Within transition-state theory on rev-vdW-DF2//r²SCAN+rVV10, the reaction Rh(acac)3 → C15H20O6Rh* + H* (by C-H scission; Rh(acac)3 = tris(acetylacetonato)rhodium) on clean Cu(111) (in-plane cell area 1.48 nm², pressure of the gas 10 Pa) (remark: this method missed its lab check on sticking probabilities; a lower, reacted state exists; assumes that the H is carried off) is found to have a log10 of the net rate per site in s⁻¹, ignoring competing reactions (150 °C) of -6.1, a log10 of the net rate per site in s⁻¹, ignoring competing reactions (250 °C) of -5.6, a log10 of the net rate per site in s⁻¹, ignoring competing reactions (350 °C) of -5.2 and a log10 of the net rate per site in s⁻¹, ignoring competing reactions (450 °C) of -4.8.
Within transition-state theory on ωB97M-V//r²SCAN+rVV10, the reaction Si-H* + Hf(MeCp)2Me(OMe) → Si-Me* + HfH(MeCp)2(OMe) (Hf(MeCp)2Me(OMe) = methoxo(methyl)bis(methylcyclopentadienyl)hafnium) on Si(110), with one H on each top Si atom (1.25 nm² cell, gas at 10 Pa) (remark: r2SCAN+rVV10 missed its lab check on sticking probabilities; with estimated vibrations) is found to have a log10 of the rate constant of the reaction from the adsorbed state in s⁻¹ (250 °C) of -8.7.
Within transition-state theory on r²SCAN+rVV10, diethylzinc adsorbed on a full inhibitor layer of butanethiol (bound by BuSH → C4H9S* + ½ H2; 5.6 per nm²), less one molecule per cell, on TiN (100), bare (in-plane cell area 1.78 nm², pressure of the gas 10 Pa) (remark: not checked against measurements; the reference layer relaxed to a lower form; with estimated vibrations) is found to have a log10 of the equilibrium fractional coverage by the intact molecule, ignoring reactions (250 °C) of -8.9.
Within transition-state theory on r²SCAN+rVV10, HfCl4 adsorbed on a full inhibitor layer of aniline (bound by aniline → C6H6N* + ½ H2; 3.5 per nm²) on W(110)-(2×1)-O (0.5 ML, threefold hollow sites) (in-plane cell area 1.70 nm², pressure of the gas 10 Pa) (remark: not checked against measurements; with estimated vibrations) is found to have a log10 of the equilibrium fractional coverage by the intact molecule, ignoring reactions (250 °C) of -9.1.
The reaction O-H* + MoOCl4 → O-MoOCl3* + HCl on (001)-oriented monoclinic HfO2 with an aminated surface of 3.8 NH2 bridges and 3.8 OH bridges per nm² (1.06 nm² of surface per supercell) was studied in HSE06-D3(BJ)//r²SCAN+rVV10 (remark: r2SCAN+rVV10 missed its lab check on barriers; a higher saddle may lie on the way; an unconfirmed saddle; the slab has a lower form), where its activation barrier (from the adsorbed state) equals 0.39 eV and its transition-state energy (relative to the separated reactants) equals -1.15 eV.
The reaction O-H* + GaMe3 → O-GaMe2* + CH4 (GaMe3 = trimethylgallium) at a full inhibitor layer of (dimethylamino)trimethylsilane (bound by SiMe3(NMe2) + H* → SiC3H9* + C2H7N; 2.8 per nm²) on a-SiO2 slab with 4.1 surface OH per nm² (in-plane cell area 1.45 nm², pressure of the gas 10 Pa) was studied in transition-state theory on HSE06-D3(BJ)//r²SCAN+rVV10 (remark: not checked against measurements; one patch of a glass that a learned potential made; the slab has a lower form; with estimated vibrations), where its log10 of the net rate per site in s⁻¹, ignoring competing reactions (150 °C) equals -17.0, its log10 of the net rate per site in s⁻¹, ignoring competing reactions (250 °C) equals -14.3 and its log10 of the net rate per site in s⁻¹, ignoring competing reactions (350 °C) equals -12.5.
The reaction [C5H14NSi]* + CoCp(CO)2 → C5H5* + [C5H14NSi]Co(CO)2* (CoCp(CO)2 = dicarbonyl(cyclopentadienyl)cobalt) at a full inhibitor layer of (dimethylamino)trimethylsilane (bound by SiMe3(NMe2) → SiC5H14N* + ½ H2; 2.0 per nm²), less one molecule per cell, on clean Co(0001) (1.47 nm² of surface per supercell) was studied in r²SCAN+rVV10 (remark: not checked against measurements), where its reaction energy (from the separated reactants to the adsorbed products) equals -2.12 eV.
Tetrakis(dimethylamido)hafnium adsorbed on a full inhibitor layer of (dimethylamino)trimethylsilane (bound by SiMe3(NMe2) → SiC3H9* + C2H6N*; 1.1 per nm²) on Ru(0001), with a quarter layer of O in hcp hollows (2×2) (1.76 nm² cell) was studied in r²SCAN+rVV10 (remark: not checked against measurements), where its molecular adsorption energy (negative if bound) equals -1.02 eV.
The reaction MoCl5 → MoCl4* + Cl* at a full inhibitor layer of butanal (bound by butanal → C4H7O* + ½ H2; 5.4 per nm²) on bare Pt(111) (1.67 nm² cell, gas at 10 Pa) was studied in transition-state theory on rev-vdW-DF2//r²SCAN+rVV10 (remark: not checked against measurements; the adsorbed precursor is ionized, so this holds only at about one per cell; the inhibitors move aside, over an unknown barrier; the reference layer relaxed to a lower form; with estimated vibrations), where its Arrhenius activation energy of the reaction from the adsorbed state (400 °C) equals 1.85 eV, its log10 of the rate constant of the reaction from the adsorbed state in s⁻¹ (400 °C) equals -2.0 and its log10 of the forward rate per site in s⁻¹, ignoring the reverse reaction (400 °C) equals -10.1.
Within rev-vdW-DF2//r²SCAN+rVV10, the reaction RuCp2 → Ru(C5H5)* + C5H5* (opening one of the surface's Si-N bonds; RuCp2 = bis(cyclopentadienyl)ruthenium) on a-Si3N4 (F: 4.3 nm⁻², NH: 4.3 nm⁻²) (1.16 nm² of surface per supercell) (remark: not checked against measurements; its edge-sharing tetrahedra may be unusually reactive; one patch of a glass that a learned potential made; the slab has a lower form) is found to have a reaction energy (from the separated reactants to the adsorbed products) of 1.98 eV.
Within optB88-vdW//r²SCAN+rVV10, the reaction Ru(cymene)* + H2 → RuH(cymene)* + H* (with that H on an atom that held the fragment) on amorphous MoO3 with 4.1 OH per nm² (a model of molybdenum's native oxide), carrying the product of Ru(cymene)(chd) → Ru(cymene)* + chd (1.46 nm² of surface per supercell) (remark: not checked against measurements; a lower path may exist; from a constrained structure, not a true saddle; one patch of a glass that a learned potential made; the precursor's own reaction is doubtful) is found to have a transition-state energy (relative to the separated reactants) of 0.13 eV.
Within transition-state theory on r²SCAN+rVV10, the reaction [C5H7O2]* + MoF6 → F* + [C5H7O2]MoF5* at a full inhibitor layer of acetylacetone (enol) (bound by Hacac → C5H7O2* + ½ H2; 3.3 per nm²) on clean Mo(110) (in-plane cell area 1.54 nm², pressure of the gas 10 Pa) (remark: not checked against measurements; each molecule is taken to wait as the bound ion; the adsorbed precursor is ionized, so this holds only at about one per cell; with estimated vibrations) is found to have a log10 of the prefactor of the reaction from the adsorbed state in s⁻¹ (400 °C) of 12.3 and a log10 of the rate constant of the reaction from the adsorbed state in s⁻¹ (400 °C) of -8.0.
The reaction Mo(PhEt)2 → C16H19Mo* + H* (by C-H scission, on the surface's metal atoms; Mo(PhEt)2 = bis(ethylbenzene)molybdenum) on pristine cubic TaN(100), distorted (1.54 nm² of surface per supercell) was studied in rev-vdW-DF2//r²SCAN+rVV10 (remark: r2SCAN+rVV10 missed its lab check on barriers; a higher saddle may lie on the way; a structure isn't fully relaxed; its electronic state is in doubt; the ideal slab's distortion is peculiar to this cell), where its transition-state energy (relative to the separated reactants) equals -0.65 eV.
Within transition-state theory on rev-vdW-DF2//r²SCAN+rVV10, the reaction O-H* + Ru(tmm)(CO)3 → O-Ru(CO)3(tmm·H)* (Ru(tmm)(CO)3 = tricarbonyl(trimethylenemethane)ruthenium) at a full inhibitor layer of acetylacetone (enol) (bound by Hacac + OH* → C5H7O2* + H2O; 2.5 per nm²) on disordered RuO2 layer on Ru(0001), with 3.8 OH per nm² (a model of ruthenium's native oxide) (1.57 nm² cell, gas at 10 Pa) (remark: not checked against measurements; its electronic state is in doubt; one patch of a glass that a learned potential made; with estimated vibrations) is found to have a log10 of the rate constant of the reaction from the adsorbed state in s⁻¹ (250 °C) of -8.0.